Compound & Symmetry & Case & Theory & Remark & Result \\
\hline
pristine (010) facet of Pnma NiSi (smallest lattice constant b) & - & surface Ni atom (bonded to 4 Si, and to O of the adsorbate; 0.1 Å above the adsorbate-free surface's top heavy atom) beside intact adsorbed CF3COOH, θ = 0.89 nm⁻² & r2SCAN ΔSCF on r2SCAN+rVV10 geometries & its lab check passed, but had no case like this; the thin slab distorts; the surface is metastable, as it has a lower form; at best metastable, as a reacted form is lower & nickel 2p3/2 core-electron binding energy shift (ΔCEBE) from the same level in the substrate -0.96 eV; initial-state Ni 2p3/2 chemical shift referenced to the substrate signal -0.93 eV; Ni 2p3/2 core-level shift from the substrate line (final-state part only) -0.03 eV \\
Cu & Fm-3m, no. 225 & Mn-C pair (Mn on Cu's site and interstitial C), 108-atom host supercell & DFT (r2SCAN) & not checked against measurements & maximum binding energy among the configurations examined (attraction positive) 0.386 eV \\
Si(100)-(2×1), with one H on each dimer atom & - & (benzene)(1,3-cyclohexadiene)ruthenium adsorbed, 1.18 nm² cell, gas at 10 Pa & transition-state theory on ωB97M-V//r2SCAN+rVV10 & not checked against measurements & log10 of the equilibrium fractional coverage by the intact molecule at 250 °C, ignoring reactions -7.3 \\
initially clean α-Al$_2$O$_3$(0001) surface after adsorption of 2.9 HCl molecules per nm² & - & removal of one surface atom as H2O(g), in-plane supercell area: 1.37 nm2 & r2SCAN+rVV10 & not checked against measurements; an upper bound & removal energy of the most easily removed site found, with surface species providing any ligands 2.97 eV \\
4H-SiC & - & Ni at the C position, 4H phase, Ni displaced from the quasi-cubic C site into an interstitial-vacancy-like geometry, +2 charge state, 1×10²⁰ defects per cm³, without phonon-electron scattering, isotropic average & r2SCAN + T-matrix and Boltzmann transport & this method missed its lab check on dopants that give free carriers & lattice thermal conductivity at 300 K with defect scattering from the mass difference only 229 W/mK \\
gaseous WPhF5 & - & name: pentafluoro(phenyl)tungsten & ωB97M-V without VV10//ωB97X-D3(BJ) & - & electric dipole moment 3.50 D \\
LiLaBi$_2$ & P4/nmm, no. 129 & structure optimized with r2SCAN & DFT-PBEsol & without dispersion, so weakly bound layers or chains may lie too far apart & ⟨v$_F$⟩ 8.49 ×10⁵ m/s \\
strontium-doped zinc blende ZnO, 4.17 at.% on the cation sublattice & - & zero pressure, one Zn$_{46}$Sr$_2$O$_{48}$ SQS & r2SCAN+rVV10 & not checked against measurements & a lattice parameter 4.574 angstrom \\
TaN & P-6m2, no. 187 & free-standing 0.73 nm thick (11-20) film, 5-atomic-layer film with current flowing along [0001] at 300 K & PBEsol on rescaled r2SCAN geometries & not checked against measurements; functionals differ widely on its moments & ballistic Landauer conductance per width 5.71 G₀/nm; area-normalized ballistic conductance 0.605 ×10¹⁵ S/m²; conductance per unit cross section relative to bulk in the ballistic limit 18.9; electrical conductivity normalized to the bulk value for the same constant relaxation time 18.5; fraction of the ballistic conductance carried by the more conductive spin channel 50 % \\
β-Ga$_2$O$_3$ & - & Mn at the Ga position, on Ga bonded to 6 O at 2.00 Å on average, magnetization 4 μB per cell at charge 0 and 5 μB per cell at charge -1 & hybrid DFT (HSE06) & the host also self-traps holes; such energies were too low in their lab check & vertical photoluminescence energy for hole capture at charge -1 1.99 eV \\
oxygen-containing 86° asymmetric GB with boundary planes (8 -9 1 5) and (4 -3 -1 -15) in hcp ruthenium & - & putative ground state, 3.86 solutes/nm² & DFT-PBEsol & not checked against measurements; the solute changed the boundary's structure; a lower structure may exist & average E$_{seg}$ per solute atom with respect to the preferred site in bulk Ru, negative if bound -2.88 eV \\
gaseous BF3(NH3) & - & name: amminetrifluoroboron & PBE0-D3(BJ)//ωB97X-D3(BJ) & not checked against measurements & first vertical ionization energy 12.90 eV; adiabatic ionization energy (cation is a weakly bound complex of fragments) 10.56 eV \\
the gas-phase silylation Ir(acac)(cod) + SiH4 → Ir(SiH3)(cod) + Hacac & - & Hacac: acetylacetone (enol), acac: acetylacetonate, cod: 1,5-cyclooctadiene & r2SCAN-D4//ωB97X-D3(BJ) & not checked against measurements & enthalpy change at 298 K from the separated reactants to the singlet activated complex of step 2 of 2 53.9 kJ/mol \\
GaN & - & H at an interstitial site, charge 0, spin 1/2, about C3v symmetry, nucleus: H with 3 Ga at 2.05 Å and 3 N at 2.14 Å, part of the defect and with the most spin & r2SCAN on HSE06 geometries & this charge is never the stable one & isotropic ¹H HFCC a$_{iso}$ 1185 MHz; electron–nuclear dipolar coupling A$_{dip}$ of ¹H (A∥ = A$_{iso}$ + 2A_dip) 0.76 MHz; net spin within the atom's Voronoi cell 0.551 electrons \\
amorphous InGaZnO4 of low density (4.75 g/cm³) & - & Ga atom (bonded to 4 O; 3.04 Å from the defect) at interstitial H (charge -1; as H on metal; nearest metals Ga at 1.6 Å, In at 2.3 Å, Zn at 2.7 Å, Ga at 3.0 Å and Ga at 3.0 Å) & DFT (r2SCAN) & such values missed their lab check; a learned potential made the glass; usually not the lowest form at this charge; includes a lasting rearrangement of the glass & ⁷¹Ga quadrupole coupling constant (C_Q) 9.6 MHz; EFG asymmetry parameter η 0.82 \\
the gas-phase ion-pair formation e⁻ + GeCl3(NHMe) → GeCl3⁻ + NHMe⁺ (rearranged) + e⁻ & - & - & PBE0-D3(BJ)//ωB97X-D3(BJ) & not checked against measurements & thermochemical threshold at 0 K 5.51 eV \\
amorphous In-Ga-Zn oxide (In:Ga:Zn = 1:1:2) & - & Zn atom (neighbours O at 1.92, 1.93 and 1.97 Å; nearest metal Zn at 2.61 Å; 1.98 Å from the defect) at an O vacancy (charge +1; the missing O was bonded to 1 In, 1 Ga and 2 Zn; nearest metals Zn at 1.7 Å, Zn at 2.0 Å, In at 2.3 Å, Ga at 2.9 Å and Ga at 3.7 Å) & LAK on r2SCAN geometries & a learned potential made the glass; this form is never the stable one in HSE06 & s-orbital spin population in the atom's PAW sphere 0.030 electrons; p-orbital spin population in the atom's PAW sphere 0.043 electrons; net spin of d character in the atom's projector augmented-wave sphere 0.014 electrons \\
second TS of Si-N bond scission by the H$_2$PO$_4$⁻ ion in aqueous solution (SiF$_3$-NHSiH$_3$ cluster model of silicon nitride) & - & 3 further explicit waters, etchant at 1 mol/L, associative path; at this point: 2 H transfers & ωB97M-V/SMD//B3LYP-D4 & - & Wiberg bond order (WBO) of the silicon–nitrogen bond to the leaving group 0.63; charge of the central Si in Knizia's intrinsic atomic orbital scheme 1.98 e; IAO charge on the leaving N -1.08 e \\
Σ65 (810)[001] symmetric tilt grain boundary in fcc Ir & - & - & RPBE & not checked against measurements & work of separation 3.75 J/m^2 \\
gaseous GaOCl⁺ & - & doublet, cation of: chlorooxogallium & ωB97X-D3(BJ) & - & E$_{ZPE}$ 0.098 eV \\
isolated neutral Sb–Hg diatomic system & - & energies in the center-of-mass system, collision at zero impact parameter, lowest state found & scalar-relativistic LDA & not checked against measurements & internuclear separation at closest approach for E = 1 eV 2.188 angstrom; internuclear separation at closest approach for E = 3 eV 2.025 angstrom; internuclear separation at closest approach for E = 10 eV 1.794 angstrom; internuclear separation at closest approach for E = 30 eV 1.554 angstrom; internuclear separation at closest approach for E = 100 eV 1.279 angstrom; internuclear separation at closest approach for E = 300 eV 1.029 angstrom \\
gaseous GaMe2I & - & name: iododimethylgallium & r2SCAN-D4//ωB97X-D3(BJ) & not checked against measurements & adiabatic ionization energy 8.70 eV; EA_adiab 0.74 eV \\
isolated neutral V–Rh diatomic system & - & lowest electronic state found, classical scattering, repulsive part of the potential, vs. center-of-mass energy & scalar-relativistic r2SCAN & not checked against measurements & momentum-transport cross section for collisions at 100 eV 3.64 Å²; momentum-transport cross section for collisions at 300 eV 2.37 Å²; momentum-transport cross section for collisions at 1000 eV 1.35 Å²; momentum-transport cross section for collisions at 3000 eV 0.705 Å² \\
am-In$_2$O$_3$ & - & In atom (bonded to 6 O at 2.08 to 2.38 Å), pristine, quenched model 3 & DFT (r2SCAN) & such values missed their lab check, which had only other elements; a learned potential made the glass & ¹¹⁵In quadrupolar coupling constant C_Q -122 MHz; EFG asymmetry parameter η 0.56 \\
a-In-Zn-O (cation ratio In:Zn = 1:3) & - & Zn atom (bonded to 4 O at 1.91 to 2.06 Å), pristine, quenched model 1 & HSE06 on r2SCAN geometries & such values missed their lab check; a learned potential made the glass & ⁶⁷Zn quadrupolar coupling constant C_Q -22.6 MHz \\
gaseous Zr(NEt2)4⁻ & - & doublet, anion of: tetrakis(diethylamido)zirconium & ωB97X-D3(BJ) & more diffuse functions might bind the anion more; the ion is at best metastable & Hirshfeld charge q(Zr) 0.49 e; least positive Hirshfeld charge on one diethylamido ligand -0.38 e; most positive Hirshfeld charge on one diethylamido ligand -0.35 e; Hirshfeld atomic spin population of zirconium 0.75; Hirshfeld spin population on each diethylamido ligand 0.06 \\
alpha-quartz SiO$_2$ & - & Cu at the Si position, global-minimum configuration found for each charge state & DD-r2SCAN & a doubtful electronic state; not checked against measurements & V$_{rel}$ (q = 0) 7.8 Å3 \\
non-crystalline In–Ga–Zn oxide with [In]:[Ga]:[Zn] = 2:2:1 & - & O atom (bonded to 4 In; 3.04 Å from the defect) at interstitial H (charge -1; as H on metal; nearest metals Zn at 1.9 Å, In at 1.9 Å, In at 2.1 Å, In at 3.2 Å and In at 3.3 Å) & DFT (r2SCAN) & not checked against measurements; a learned potential made the glass; usually not the lowest form at this charge; without the cell's charged background, about 0.2 eV higher per unit of positive charge; with the core hole its sign may differ & O 1s binding energy shift without final-state effects, relative to the O average in the defect-free film 0.33 eV; initial-state ΔBE(O 1s) vs. the same atom without the defect 0.04 eV \\
(benzene)(1,3-cyclohexadiene)ruthenium adsorbed on hydroxylated monoclinic HfO2(-111), with 2.3 terminal OH and 2.3 bridging OH per nm² & - & coverage 0.76 per nm², intact & RPBE-D3//r2SCAN+rVV10 & not checked against measurements & E$_{slab}$+ads − E$_{slab}$ − E$_{ads}$,free -0.85 eV \\
gas-phase DEA reaction TiI4 + e⁻ → TiI3 + I⁻ & - & - & PBE0-D3(BJ)//ωB97X-D3(BJ) & not checked against measurements & thermochemical threshold at 0 K -0.53 eV \\
isolated neutral H–Ag diatomic system & - & lowest-energy state found, ratio of the interatomic potential to the unscreened nuclear repulsion & scalar-relativistic r2SCAN & not checked against measurements & interatomic screening function at 1.2 Å separation -0.000842; interatomic screening function at 1.3 Å separation -0.00292 \\
free-standing (100) slab of nonpolar orthorhombic (Pbcn) ZrO$_2$ with 6 cation layers & - & indices based on a 5.0 × 5.6 × 5.2 Å unit cell, +1.5% in-plane biaxial strain, no adsorbates & PBEsol on r2SCAN+rVV10 geometries & not checked against measurements & energy of the bulk counterpart under the same strain above the strain-free bulk P21/c phase 162.1 meV per cation \\